compound; space group; functional; result
monoclinic calcium iron scandium oxide CaFeScO4; P21/c, No. 14; r²SCAN+U; "mass density 4.34 g/cc; formation energy ΔE_cp relative to the most competing phases 12 meV atom⁻¹"
monoclinic zinc iron indium oxide ZnFeInO4; C2/m, No. 12; r²SCAN+U; "mass density 6.00 g/cc; formation energy ΔE_cp relative to the most competing phases 1 meV atom⁻¹"
NaMoSi2O6; P-1; r2SCAN; "mass density 4.12 g/cc; atomization energy per atom 5.89 eV per atom"
monoclinic K2FeCrV2O9; P21/m, No. 11; r2SCAN; "mass density 2.70 g/cc; atomization energy per atom 5.31 eV per atom"
rhombohedral SiTe3; R3, No. 146; r²SCAN+rVV10; "mass density 5.01 g/cc; formation energy ΔE_cp relative to the most competing phases 96 meV atom⁻¹; atomization energy per atom 3.05 eV per atom"
monoclinic AgMoO(PO4); C2/c, No. 15; r²SCAN+U; "mass density 5.31 g/cc; formation energy ΔE_cp relative to the most competing phases 36 meV atom⁻¹"
rhombohedral Pa2GeTe; R-3m, No. 166; r²SCAN+rVV10; "mass density 10.37 g/cc; formation energy ΔE_cp relative to the most competing phases 66 meV atom⁻¹; atomization energy per atom 5.74 eV per atom; Fermi-level density of states 0.98 per eV per atom"
rhombohedral tantalum germanide Ta5Ge; R-3m, No. 166; r2SCAN; "mass density 15.03 g/cc; formation energy ΔE_cp relative to the most competing phases 213 meV atom⁻¹; atomization energy per atom 7.29 eV per atom; Fermi-level density of states 0.79 per eV per atom"
monoclinic zirconium titanium oxide Zr2TiO6; P21/c, No. 14; r2SCAN; "mass density 5.39 g/cc; formation energy ΔE_cp relative to the most competing phases 36 meV atom⁻¹; atomization energy per atom 7.25 eV per atom"
NaNi4O8; C2/m; r2SCAN; "mass density 5.18 g/cc; formation energy ΔE_cp relative to the most competing phases 33 meV atom⁻¹; atomization energy per atom 4.34 eV per atom; Fermi-level density of states 0.35 per eV per atom"
triclinic Cu3SiTe; P1, No. 1; r²SCAN+rVV10; "mass density 6.34 g/cc; formation energy ΔE_cp relative to the most competing phases 88 meV atom⁻¹; atomization energy per atom 3.95 eV per atom; Fermi-level density of states 0.22 per eV per atom"
hexagonal nickel copper telluride Ni3Cu3Te; P63/mmc, No. 194; r2SCAN; "mass density 9.10 g/cc; formation energy ΔE_cp relative to the most competing phases 238 meV atom⁻¹; atomization energy per atom 3.81 eV per atom; Fermi-level density of states 0.62 per eV per atom"
tetragonal copper tungsten oxide Cu4WO5; P42nm, No. 102; r2SCAN; "mass density 6.61 g/cc; formation energy ΔE_cp relative to the most competing phases 43 meV atom⁻¹; atomization energy per atom 4.97 eV per atom"
zinc-blende NiC; -; r²SCAN+rVV10; "mass density 5.91 g/cc; formation energy ΔE_cp relative to the most competing phases 919 meV atom⁻¹; atomization energy per atom 5.39 eV per atom; Fermi-level density of states 0.49 per eV per atom"
monoclinic platinum titanium telluride PtTi2Te4; C2/m, No. 12; r²SCAN+rVV10; "mass density 7.99 g/cc; formation energy ΔE_cp relative to the most competing phases 133 meV atom⁻¹; atomization energy per atom 4.38 eV per atom; Fermi-level density of states 0.43 per eV per atom"
monoclinic Pd-Sn-Bi compound Pd2SnBi2; C2/m, No. 12; r²SCAN+rVV10; "mass density 11.03 g/cc; formation energy ΔE_cp relative to the most competing phases 47 meV atom⁻¹; atomization energy per atom 3.79 eV per atom; Fermi-level density of states 0.41 per eV per atom"